Relaxed structures from a DFT study of NH2NH adsorbed on Mo(110) precovered with 1.1 PhMe per nm²

They can include metastable forms and reference structures, such as a clean host or a free molecule. Learned potentials proposed many of the starting structures, and made any amorphous part.

A slab (C14H19Mo100N2), relaxed in rev-vdW-DF2 with the first 50 atoms held:
135
Lattice="13.6343 0 0 -4.5448 12.8545 0 0 0 25" pbc="T T F"
Mo 0 0 6
Mo 2.727 0 6
Mo 5.454 0 6
Mo 8.181 0 6
Mo 10.907 0 6
Mo -0.909 2.571 6
Mo 1.818 2.571 6
Mo 4.545 2.571 6
Mo 7.272 2.571 6
Mo 9.998 2.571 6
Mo -1.818 5.142 6
Mo 0.909 5.142 6
Mo 3.636 5.142 6
Mo 6.363 5.142 6
Mo 9.089 5.142 6
Mo -2.727 7.713 6
Mo 0 7.713 6
Mo 2.727 7.713 6
Mo 5.454 7.713 6
Mo 8.181 7.713 6
Mo -3.636 10.284 6
Mo -0.909 10.284 6
Mo 1.818 10.284 6
Mo 4.545 10.284 6
Mo 7.272 10.284 6
Mo 0.909 1.286 8.226
Mo 3.636 1.286 8.226
Mo 6.363 1.286 8.226
Mo 9.089 1.286 8.226
Mo 11.816 1.286 8.226
Mo 0 3.856 8.226
Mo 2.727 3.856 8.226
Mo 5.454 3.856 8.226
Mo 8.181 3.856 8.226
Mo 10.907 3.856 8.226
Mo -0.909 6.427 8.226
Mo 1.818 6.427 8.226
Mo 4.545 6.427 8.226
Mo 7.272 6.427 8.226
Mo 9.999 6.427 8.226
Mo -1.818 8.998 8.226
Mo 0.909 8.998 8.226
Mo 3.636 8.998 8.226
Mo 6.363 8.998 8.226
Mo 9.089 8.998 8.226
Mo -2.727 11.569 8.226
Mo 0 11.569 8.226
Mo 2.727 11.569 8.226
Mo 5.454 11.569 8.226
Mo 8.181 11.569 8.226
Mo -0.909 2.569 10.438
Mo 0.909 5.144 10.434
Mo 6.36 5.123 10.423
Mo 9.075 5.148 10.441
Mo 2.728 7.72 10.436
Mo -3.618 10.288 10.437
Mo 1.838 10.283 10.45
Mo 4.551 10.29 10.441
Mo 6.355 12.846 10.44
Mo 0.904 12.852 10.447
Mo 2.707 0.011 10.459
Mo 8.174 0.005 10.468
Mo 13.617 0.002 10.455
Mo 1.813 2.593 10.457
Mo 4.55 2.563 10.451
Mo 7.273 2.569 10.452
Mo 10.006 2.567 10.466
Mo -1.807 5.14 10.47
Mo 3.627 5.142 10.477
Mo -2.733 7.729 10.451
Mo 0.007 7.694 10.457
Mo 5.455 7.71 10.482
Mo 8.172 7.715 10.478
Mo -0.884 10.272 10.46
Mo 7.29 10.275 10.482
Mo 3.669 1.265 12.589
Mo 6.364 1.292 12.608
Mo 9.075 1.292 12.589
Mo 2.759 3.818 12.581
Mo 5.454 3.84 12.601
Mo 8.172 3.865 12.596
Mo 10.86 3.906 12.612
Mo 4.585 6.374 12.586
Mo 10.037 6.41 12.584
Mo -0.933 6.467 12.588
Mo -1.872 9.015 12.588
Mo 6.362 9.076 12.646
Mo -2.722 11.543 12.585
Mo -0.009 11.586 12.58
Mo 2.705 11.579 12.586
Mo 5.46 11.578 12.567
Mo 8.216 11.595 12.567
Mo 0.94 1.266 12.74
Mo 11.825 1.298 12.68
Mo 0.005 3.836 12.662
Mo 1.813 6.448 12.662
Mo 7.307 6.389 12.661
Mo 9.08 8.944 12.694
Mo 0.889 9.024 12.745
Mo 3.633 8.991 12.685
N 7.646 8.651 14.339
C 12.083 3.088 14.614
C 3.362 7.191 14.609
C 13.083 0.833 14.831
C 0.907 2.842 14.793
C -0.247 3.703 14.843
C 2.056 6.581 14.842
N 7.519 7.255 14.756
C 0.905 7.447 14.791
C 2.371 9.454 14.822
C 0.804 1.383 14.917
C 11.911 1.661 14.861
H 11.208 3.725 14.88
H 4.227 6.54 14.868
C 3.543 8.619 14.859
C 1.013 8.907 14.915
H 1.866 3.264 15.128
H -0.055 7.029 15.129
H 7.647 9.27 15.16
H 2.483 10.489 15.174
H 8.431 12.65 15.177
H 10.996 1.294 15.33
H -0.184 4.676 15.335
H 1.989 5.611 15.338
H 8.364 6.938 15.251
H 6.699 7.131 15.367
H 4.444 8.984 15.356
H 2.838 1.017 15.579
H -1.016 9.283 15.583
H 0.034 10.716 15.603
H -2.749 12.433 15.597
C 1.813 0.665 15.785
C 0.011 9.628 15.788
H 1.598 0.836 16.858
H 0.229 9.455 16.86

A slab (C14H19Mo100N2), relaxed in rev-vdW-DF2 with the first 50 atoms held:
135
Lattice="13.6343 0 0 -4.5448 12.8545 0 0 0 25" pbc="T T F"
Mo 0 0 6
Mo 2.727 0 6
Mo 5.454 0 6
Mo 8.181 0 6
Mo 10.907 0 6
Mo -0.909 2.571 6
Mo 1.818 2.571 6
Mo 4.545 2.571 6
Mo 7.272 2.571 6
Mo 9.998 2.571 6
Mo -1.818 5.142 6
Mo 0.909 5.142 6
Mo 3.636 5.142 6
Mo 6.363 5.142 6
Mo 9.089 5.142 6
Mo -2.727 7.713 6
Mo 0 7.713 6
Mo 2.727 7.713 6
Mo 5.454 7.713 6
Mo 8.181 7.713 6
Mo -3.636 10.284 6
Mo -0.909 10.284 6
Mo 1.818 10.284 6
Mo 4.545 10.284 6
Mo 7.272 10.284 6
Mo 0.909 1.286 8.226
Mo 3.636 1.286 8.226
Mo 6.363 1.286 8.226
Mo 9.089 1.286 8.226
Mo 11.816 1.286 8.226
Mo 0 3.856 8.226
Mo 2.727 3.856 8.226
Mo 5.454 3.856 8.226
Mo 8.181 3.856 8.226
Mo 10.907 3.856 8.226
Mo -0.909 6.427 8.226
Mo 1.818 6.427 8.226
Mo 4.545 6.427 8.226
Mo 7.272 6.427 8.226
Mo 9.999 6.427 8.226
Mo -1.818 8.998 8.226
Mo 0.909 8.998 8.226
Mo 3.636 8.998 8.226
Mo 6.363 8.998 8.226
Mo 9.089 8.998 8.226
Mo -2.727 11.569 8.226
Mo 0 11.569 8.226
Mo 2.727 11.569 8.226
Mo 5.454 11.569 8.226
Mo 8.181 11.569 8.226
Mo -0.891 2.574 10.434
Mo 4.555 2.569 10.441
Mo 0.907 5.143 10.436
Mo 6.368 5.138 10.434
Mo 2.726 7.71 10.448
Mo 8.187 7.71 10.435
Mo -3.618 10.288 10.439
Mo 4.539 10.271 10.417
Mo -1.82 12.842 10.447
Mo -0.004 0.012 10.46
Mo 5.439 0.001 10.46
Mo 8.175 0.004 10.477
Mo 1.833 2.566 10.467
Mo 7.269 2.582 10.461
Mo 10.02 2.561 10.46
Mo 3.651 5.138 10.472
Mo 9.07 5.138 10.452
Mo 11.798 5.155 10.467
Mo -2.73 7.732 10.455
Mo 0.006 7.708 10.458
Mo 5.463 7.698 10.471
Mo -0.895 10.278 10.479
Mo 1.825 10.283 10.458
Mo 7.269 10.279 10.46
Mo 6.354 12.853 10.467
Mo 0.869 1.29 12.591
Mo 9.103 1.345 12.642
Mo 0.008 3.832 12.601
Mo 8.233 3.841 12.573
Mo 2.66 3.884 12.602
Mo 10.956 3.866 12.56
Mo -0.864 6.415 12.582
Mo 1.82 6.423 12.609
Mo 4.519 6.445 12.579
Mo -1.791 8.979 12.597
Mo 0.928 8.982 12.61
Mo 3.631 8.986 12.6
Mo 6.314 9.053 12.606
Mo 2.744 11.53 12.564
Mo -2.725 11.57 12.568
Mo 0.02 11.555 12.6
Mo 8.219 11.569 12.559
Mo 11.811 1.232 12.692
Mo 3.642 1.285 12.686
Mo 6.418 1.268 12.745
Mo 5.455 3.831 12.668
Mo 7.293 6.441 12.666
Mo 10.018 6.407 12.743
Mo 9.098 8.991 12.674
Mo 5.5 11.531 12.67
N 10.37 0.944 14.34
C 3.798 2.983 14.58
C 7.53 8.223 14.612
C 4.817 0.753 14.818
H 2.911 3.608 14.843
C 8.556 5.98 14.819
C 7.367 6.791 14.847
C 9.992 8.005 14.813
N 5.677 12.407 14.765
C 6.139 1.356 14.933
C 3.615 1.552 14.866
C 6.242 2.799 14.912
C 5.083 3.632 14.859
C 9.905 6.545 14.918
H 6.644 8.844 14.876
C 8.826 8.844 14.859
H 10.36 1.571 15.155
H 8.47 4.944 15.17
H -2.694 8.445 15.152
H 0.189 12.565 15.157
H 7.181 3.228 15.272
H 5.095 4.614 15.336
H 6.467 6.424 15.345
H 8.888 9.832 15.32
H 6.507 12.092 15.286
H 6.932 0.786 15.422
H 1.503 1.591 15.365
H 4.838 12.293 15.351
H 2.292 0.01 15.61
H 10.921 4.747 15.581
H -1.695 6.199 15.586
C 2.438 1.099 15.693
C 10.919 5.831 15.783
H 2.592 1.349 16.761
H 10.697 5.986 16.857

A slab (C14H19Mo100N2), relaxed in rev-vdW-DF2 with the first 50 atoms held:
135
Lattice="13.6343 0 0 -4.5448 12.8545 0 0 0 25" pbc="T T F"
Mo 0 0 6
Mo 2.727 0 6
Mo 5.454 0 6
Mo 8.181 0 6
Mo 10.907 0 6
Mo -0.909 2.571 6
Mo 1.818 2.571 6
Mo 4.545 2.571 6
Mo 7.272 2.571 6
Mo 9.998 2.571 6
Mo -1.818 5.142 6
Mo 0.909 5.142 6
Mo 3.636 5.142 6
Mo 6.363 5.142 6
Mo 9.089 5.142 6
Mo -2.727 7.713 6
Mo 0 7.713 6
Mo 2.727 7.713 6
Mo 5.454 7.713 6
Mo 8.181 7.713 6
Mo -3.636 10.284 6
Mo -0.909 10.284 6
Mo 1.818 10.284 6
Mo 4.545 10.284 6
Mo 7.272 10.284 6
Mo 0.909 1.286 8.226
Mo 3.636 1.286 8.226
Mo 6.363 1.286 8.226
Mo 9.089 1.286 8.226
Mo 11.816 1.286 8.226
Mo 0 3.856 8.226
Mo 2.727 3.856 8.226
Mo 5.454 3.856 8.226
Mo 8.181 3.856 8.226
Mo 10.907 3.856 8.226
Mo -0.909 6.427 8.226
Mo 1.818 6.427 8.226
Mo 4.545 6.427 8.226
Mo 7.272 6.427 8.226
Mo 9.999 6.427 8.226
Mo -1.818 8.998 8.226
Mo 0.909 8.998 8.226
Mo 3.636 8.998 8.226
Mo 6.363 8.998 8.226
Mo 9.089 8.998 8.226
Mo -2.727 11.569 8.226
Mo 0 11.569 8.226
Mo 2.727 11.569 8.226
Mo 5.454 11.569 8.226
Mo 8.181 11.569 8.226
Mo 1.808 2.558 10.426
Mo 9.089 5.128 10.441
Mo -2.717 7.708 10.438
Mo -0.004 7.731 10.449
Mo 5.46 7.725 10.442
Mo -0.896 10.293 10.447
Mo 9.09 12.846 10.45
Mo 3.642 12.852 10.441
Mo 2.726 -0.001 10.454
Mo 10.901 0.015 10.456
Mo -0.902 2.559 10.464
Mo 4.531 2.581 10.46
Mo 7.279 2.56 10.464
Mo 10.017 2.576 10.451
Mo 0.901 5.144 10.464
Mo 3.644 5.136 10.471
Mo 11.802 5.139 10.454
Mo 6.356 5.153 10.466
Mo 2.749 7.711 10.466
Mo 8.196 7.709 10.46
Mo -3.628 10.275 10.458
Mo 1.819 10.267 10.453
Mo 4.529 10.285 10.455
Mo 7.248 10.3 10.457
Mo 0.92 12.849 10.467
Mo 0.924 1.274 12.609
Mo 3.635 1.286 12.581
Mo 6.302 1.331 12.621
Mo 11.848 1.266 12.587
Mo 0.045 3.828 12.579
Mo 8.183 3.88 12.571
Mo 10.932 3.851 12.578
Mo 1.819 6.436 12.565
Mo 7.292 6.44 12.563
Mo 0.925 8.989 12.584
Mo 3.67 8.964 12.595
Mo 6.376 8.961 12.587
Mo 9.052 9.034 12.603
Mo -2.728 11.585 12.585
Mo -0.012 11.572 12.574
Mo 8.214 11.557 12.591
Mo 9.097 1.273 12.677
Mo 2.695 3.868 12.669
Mo 5.533 3.866 12.661
Mo 4.501 6.386 12.693
Mo 10.026 6.432 12.675
Mo -1.822 8.988 12.673
Mo 5.482 11.546 12.744
Mo 2.739 11.571 12.678
Mo -0.873 6.412 12.753
N 4.721 4.94 14.344
C 7.508 0.48 14.609
C 10.24 8.209 14.622
C 9.965 0.26 14.832
N 3.473 4.3 14.757
C 11.278 5.969 14.837
C -0.935 8.007 14.811
C 3.982 11.088 14.826
H 6.622 1.109 14.867
C 8.804 1.104 14.858
C -1.013 6.546 14.931
C 10.092 6.778 14.86
C -2.104 8.843 14.857
H 9.351 8.829 14.88
C 5.331 11.655 14.925
C 2.801 11.907 14.858
H 0.013 8.454 15.145
H 10.913 0.697 15.173
H 11.186 4.929 15.181
H 5.316 5.123 15.162
H 3.882 10.049 15.168
H 8.858 2.09 15.322
H 3.671 3.455 15.312
H 2.885 4.946 15.303
H 9.179 6.39 15.316
H -2.052 9.832 15.318
H 1.89 11.531 15.326
H 0.036 4.772 15.613
H 1.01 6.268 15.624
H 6.34 9.849 15.578
H 7.365 11.301 15.591
C 0.003 5.856 15.813
C 6.344 10.932 15.785
H -0.237 6.009 16.883
H 6.121 11.081 16.859

A slab (C14H19Mo100N2), relaxed in rev-vdW-DF2 with the first 50 atoms held:
135
Lattice="13.6343 0 0 -4.5448 12.8545 0 0 0 25" pbc="T T F"
Mo 0 0 6
Mo 2.727 0 6
Mo 5.454 0 6
Mo 8.181 0 6
Mo 10.907 0 6
Mo -0.909 2.571 6
Mo 1.818 2.571 6
Mo 4.545 2.571 6
Mo 7.272 2.571 6
Mo 9.998 2.571 6
Mo -1.818 5.142 6
Mo 0.909 5.142 6
Mo 3.636 5.142 6
Mo 6.363 5.142 6
Mo 9.089 5.142 6
Mo -2.727 7.713 6
Mo 0 7.713 6
Mo 2.727 7.713 6
Mo 5.454 7.713 6
Mo 8.181 7.713 6
Mo -3.636 10.284 6
Mo -0.909 10.284 6
Mo 1.818 10.284 6
Mo 4.545 10.284 6
Mo 7.272 10.284 6
Mo 0.909 1.286 8.226
Mo 3.636 1.286 8.226
Mo 6.363 1.286 8.226
Mo 9.089 1.286 8.226
Mo 11.816 1.286 8.226
Mo 0 3.856 8.226
Mo 2.727 3.856 8.226
Mo 5.454 3.856 8.226
Mo 8.181 3.856 8.226
Mo 10.907 3.856 8.226
Mo -0.909 6.427 8.226
Mo 1.818 6.427 8.226
Mo 4.545 6.427 8.226
Mo 7.272 6.427 8.226
Mo 9.999 6.427 8.226
Mo -1.818 8.998 8.226
Mo 0.909 8.998 8.226
Mo 3.636 8.998 8.226
Mo 6.363 8.998 8.226
Mo 9.089 8.998 8.226
Mo -2.727 11.569 8.226
Mo 0 11.569 8.226
Mo 2.727 11.569 8.226
Mo 5.454 11.569 8.226
Mo 8.181 11.569 8.226
Mo 13.614 0.002 10.443
Mo -0.908 2.567 10.434
Mo 0.914 5.14 10.427
Mo 6.369 5.139 10.445
Mo 9.081 5.13 10.424
Mo 2.726 7.717 10.438
Mo 4.552 10.294 10.447
Mo 6.356 12.845 10.446
Mo 2.706 0.013 10.46
Mo 8.173 0.004 10.473
Mo 1.812 2.594 10.457
Mo 4.551 2.566 10.452
Mo 7.272 2.571 10.455
Mo 10.004 2.565 10.468
Mo -1.818 5.144 10.471
Mo 3.628 5.142 10.476
Mo 0.005 7.702 10.459
Mo 5.447 7.718 10.464
Mo 8.188 7.707 10.466
Mo 10.897 7.72 10.472
Mo -3.619 10.28 10.459
Mo -0.876 10.274 10.453
Mo 1.835 10.282 10.456
Mo 7.273 10.276 10.461
Mo 0.904 12.852 10.45
Mo 3.674 1.273 12.583
Mo 6.358 1.289 12.618
Mo 9.071 1.292 12.588
Mo 2.759 3.819 12.586
Mo 8.166 3.846 12.599
Mo 5.465 3.853 12.605
Mo 10.855 3.913 12.607
Mo -0.901 6.443 12.56
Mo 4.601 6.386 12.608
Mo 7.266 6.432 12.582
Mo 6.394 8.995 12.595
Mo -2.704 11.589 12.557
Mo -0.013 11.583 12.589
Mo 2.704 11.575 12.589
Mo 5.456 11.57 12.571
Mo 8.212 11.57 12.585
Mo 0.926 1.271 12.743
Mo 11.828 1.296 12.678
Mo 0.003 3.84 12.658
Mo 1.824 6.449 12.661
Mo 10.023 6.399 12.671
Mo -1.861 8.954 12.675
Mo 3.626 8.993 12.671
Mo 9.064 9.072 12.661
Mo 0.86 9.018 12.751
N 10.34 8.673 14.343
C 12.081 3.095 14.615
C 3.419 7.233 14.609
C 13.084 0.839 14.822
C 0.906 2.854 14.792
C -0.25 3.712 14.841
C 2.121 6.609 14.845
N 10.155 7.285 14.765
C 0.965 7.464 14.818
C 2.409 9.486 14.808
C 0.806 1.394 14.915
C 11.909 1.667 14.856
H 11.201 3.725 14.879
H 4.3 6.602 14.871
C 3.584 8.66 14.854
C 1.055 8.925 14.926
H 1.864 3.279 15.127
H 0.015 7.032 15.164
H 10.276 9.304 15.154
H 2.514 10.524 15.154
H 8.433 12.658 15.172
H 10.999 1.3 15.334
H -0.182 4.686 15.331
H 2.068 5.635 15.336
H 10.954 6.953 15.324
H 9.288 7.193 15.315
H 4.499 9.036 15.316
H 2.838 1.04 15.587
H 0.074 10.725 15.635
H -2.738 12.45 15.591
H -0.941 9.27 15.695
C 1.815 0.681 15.786
C 0.086 9.641 15.84
H 1.592 0.843 16.859
H 0.368 9.494 16.901
